Simulation summary

Calculations on Hf3ZrBe2Ge2Te2 (P-6m2) with r²SCAN+rVV10 yield a ΔE_f of -0.75 eV per atom.
With PBEsol, we obtain for Nb2CH (#164) a V/N of 10.6 Å³/atom.
Calculations on an Ir2Si3(10-10) slab (#194) with r2SCAN yield an E_vac − E_F of 4.92 eV.
With r2SCAN, we obtain for a TiGe3O8(100) slab (#65) a γ_surf of 1.09 J m-2.
With HSE06, on the structure from r²SCAN+U, we obtain for Na6Cu3Ti2SnO12 (C2/m) an electronic dielectric constant of 3.86.
With r²SCAN+rVV10, we obtain for CuCd2AlTe4 (#82) a V/N of 30.5 Å³/atom.
With Boltzmann equation in the hybrid HSE06, we obtain for cristobalite-type BAsO4 (temperature: 300) an orientationally averaged κ_ph at T = 300 K from the BTE with HSE06 force constants of 42.32 W m⁻¹ K⁻¹, a κ_L along the lowest-κ_L direction (HSE06, 300 K) of 35.7 W m⁻¹ K⁻¹, a κ_L anisotropy (max/min) at 300 K from the HSE06 phonon BTE of 1.28, a phonon ⟨Γ/ω⟩ at 300 K (HSE06, BTE) of 0.76 % and a coherence fraction κ_C/κ_L at 300 K (HSE06, BTE) of 0.25 %.
With HSE06, we obtain for CO2 (P42/mnm) a calculated energy gap of 8.41 eV.